Computed values

a-InGaZnO (In:Ga:Zn = 3:2:1), O atom (bonded to 2 In, 1 Ga and 1 Zn at 1.86 to 2.23 Å), sample 4, generated by quenching, no defect introduced by r2SCAN with semicore states (remark: such values missed their lab check; a learned potential made the glass) → C_Q (e²qQ/h) of ¹⁷O -2.07 MHz
a-InGaZnO (In:Ga:Zn = 1:3:6), O atom (bonded to 2 In, 1 Ga and 1 Zn; 3.85 Å from the defect) at interstitial H (charge -1; as H on metal; nearest metals Zn at 1.6 Å, Zn at 1.8 Å, Ga at 2.5 Å, Zn at 3.1 Å and In at 3.2 Å) by HSE06 on r2SCAN geometries (remark: such values missed their lab check; a learned potential made the glass; usually not the lowest form at this charge) → C_Q (e²qQ/h) of ¹⁷O 2.57 MHz
amorphous In-Ga-Zn oxide (In:Ga:Zn = 2:1:3), O atom (bonded to 2 In and 2 Zn; 2.68 Å from the defect) at an O vacancy (charge 0; the missing O was bonded to 2 In and 2 Zn; nearest metals In at 1.6 Å, Zn at 1.8 Å, In at 2.3 Å, Zn at 2.5 Å and Zn at 3.4 Å) by DFT-r2SCAN (remark: such values missed their lab check; a learned potential made the glass) → C_Q (e²qQ/h) of ¹⁷O -1.31 MHz, asymmetry η_Q of the quadrupole coupling tensor 0.72
a-In-Zn-O (cation ratio In:Zn = 2:1), O atom (bonded to 3 In and 1 Zn at 2.09 to 2.46 Å), sample 7, generated by quenching, no defect introduced by LAK on r2SCAN geometries (remark: such values missed their lab check; a learned potential made the glass) → C_Q (e²qQ/h) of ¹⁷O 2.17 MHz
low-density amorphous structure of InGaZnO4 at 5.24 grams per cubic centimetre, O atom (bonded to 1 In and 2 Ga; 3.98 Å from the defect) at interstitial H (charge +1; as a hydroxyl; nearest metals Ga at 2.4 Å, In at 2.6 Å, Zn at 2.7 Å, Ga at 2.9 Å and Zn at 3.4 Å) by LAK on r2SCAN geometries (remark: such values missed their lab check; a learned potential made the glass) → C_Q (e²qQ/h) of ¹⁷O 3.85 MHz
a-InGaZnO (In:Ga:Zn = 2:1:2), O atom (bonded to 2 In and 1 Zn at 1.91 to 2.06 Å), sample 5, generated by quenching, no defect introduced by r2SCAN with semicore states (remark: such values missed their lab check; a learned potential made the glass) → C_Q (e²qQ/h) of ¹⁷O 4.88 MHz
a-InGaZnO (In:Ga:Zn = 1:4:1), O atom (bonded to 1 In, 1 Ga and 1 Zn; 2.87 Å from the defect) at interstitial H (charge -1; as H on metal; nearest metals Ga at 1.7 Å, Ga at 1.8 Å, Ga at 2.7 Å, Ga at 2.9 Å and Zn at 3.2 Å) by LAK on r2SCAN geometries (remark: such values missed their lab check; a learned potential made the glass; usually not the lowest form at this charge) → C_Q (e²qQ/h) of ¹⁷O 4.68 MHz
a-Ga-Zn-O (cation ratio Ga:Zn = 5:1), O atom (bonded to 3 Ga at 1.82 to 1.89 Å), sample 3, generated by quenching, no defect introduced by LAK on r2SCAN geometries (remark: such values missed their lab check; a learned potential made the glass) → C_Q (e²qQ/h) of ¹⁷O 3.69 MHz
a-Ga-Zn-O (cation ratio Ga:Zn = 1:1), O atom (bonded to 1 Ga and 2 Zn at 1.80 to 1.96 Å) (the lower in coupling of 2 such), sample 7, generated by quenching, no defect introduced by LAK on r2SCAN geometries (remark: such values missed their lab check; a learned potential made the glass; the sign means little, as η is near 1) → C_Q (e²qQ/h) of ¹⁷O 3.81 MHz
a-In-Ga-O (cation ratio In:Ga = 1:5), O atom (bonded to 3 Ga; 2.84 Å from the defect) at interstitial H (charge -1; as H on metal; nearest metals Ga at 1.5 Å, Ga at 2.7 Å, Ga at 2.9 Å, In at 3.2 Å and Ga at 3.3 Å) by LAK on r2SCAN geometries (remark: such values missed their lab check; a learned potential made the glass; usually not the lowest form at this charge; includes a lasting rearrangement of the glass) → C_Q (e²qQ/h) of ¹⁷O 4.72 MHz
amorphous Ga-Zn oxide (Ga:Zn = 1:5), O atom (bonded to 4 Zn; 3.74 Å from the defect) (the higher in coupling of 2 such) at an O vacancy (charge 0; the missing O was bonded to 4 Zn; nearest metals Zn at 1.5 Å, Zn at 1.5 Å, Zn at 1.9 Å, Zn at 2.4 Å and Zn at 3.4 Å) by HSE06 on r2SCAN geometries (remark: such values missed their lab check; a learned potential made the glass; the sign means little, as η is near 1) → C_Q (e²qQ/h) of ¹⁷O 0.82 MHz
Ga2O3 in the amorphous phase, O atom (bonded to 3 Ga; 2.67 Å from the defect) at an O vacancy holding one H (charge +1; as H on metal; the missing O was bonded to 3 Ga; nearest metals Ga at 1.9 Å, Ga at 2.1 Å, Ga at 2.1 Å, Ga at 3.0 Å and Ga at 3.2 Å) by HSE06 on r2SCAN geometries (remark: such values missed their lab check; a learned potential made the glass) → C_Q (e²qQ/h) of ¹⁷O 5.49 MHz
amorphous In-Ga-Zn oxide (In:Ga:Zn = 2:1:1), O atom (bonded to 3 In and 1 Ga; 2.77 Å from the defect) at an O vacancy (charge 0; the missing O was bonded to 3 In and 1 Zn; nearest metals In at 1.8 Å, Zn at 2.1 Å, In at 2.3 Å, In at 2.3 Å and Ga at 3.3 Å) by HSE06 on r2SCAN geometries (remark: such values missed their lab check; a learned potential made the glass) → C_Q (e²qQ/h) of ¹⁷O -3.11 MHz
a-In-Ga-O (cation ratio In:Ga = 2:1), O atom (bonded to 3 In and 1 Ga; 3.71 Å from the defect) at an O vacancy holding one H (charge -1; as H on metal; the missing O was bonded to 2 In and 1 Ga; nearest metals Ga at 1.8 Å, In at 2.0 Å, In at 2.4 Å, In at 3.4 Å and In at 3.5 Å) by HSE06 on r2SCAN geometries (remark: such values missed their lab check; a learned potential made the glass; it may ionize in a larger cell; metals trap two of the electrons, and in HSE06 such forms are almost never as stable as charge +1; includes a lasting rearrangement of the glass; the sign means little, as η is near 1) → C_Q (e²qQ/h) of ¹⁷O -0.96 MHz
a-In-Zn-O (cation ratio In:Zn = 5:1), O atom (bonded to 4 In; to 3 In without the defect; 2.20 Å from the defect) at an O vacancy with one H 4.1 Å away (charge +1; as H on metal; the missing O was bonded to 4 In; the metals nearest to the vacant site are In at 2.2 Å, In at 2.3 Å, In at 2.5 Å, In at 2.7 Å and Zn at 2.9 Å) by HSE06 on r2SCAN geometries (remark: such values missed their lab check; a learned potential made the glass; the sign means little, as η is near 1) → C_Q (e²qQ/h) of ¹⁷O -0.79 MHz
a-InGaZnO (In:Ga:Zn = 2:3:1), O atom (bonded to 2 In and 2 Ga at 1.94 to 2.37 Å), sample 8, generated by quenching, no defect introduced by r2SCAN with semicore states (remark: such values missed their lab check; a learned potential made the glass) → C_Q (e²qQ/h) of ¹⁷O 1.77 MHz